Simulation summary

Formula; Space group; Theory; Result
Y₂CdZn₂Si; #156; DFT (r2SCAN); "mass density 5.95 g/cm³; cohesive energy per atom 3.31 eV/atom; N(EF) 0.161 per eV per atom"
CsNbSeBr4; C2; DFT (r2SCAN); "mass density 4.15 g/cm³; energy relative to the most stable decomposition products 26 meV/atom; cohesive energy per atom 3.46 eV/atom"
Nb4NiSi; P4/mcc; DFT (r2SCAN); "mass density 7.96 g/cm³; cohesive energy per atom 6.24 eV/atom; N(EF) 0.86 per eV per atom"
TcSi₂; #139; DFT (PBE); "mass density 6.48 g/cm³; energy relative to the most stable decomposition products 134 meV/atom; cohesive energy per atom 5.72 eV/atom; N(EF) 0.51 per eV per atom"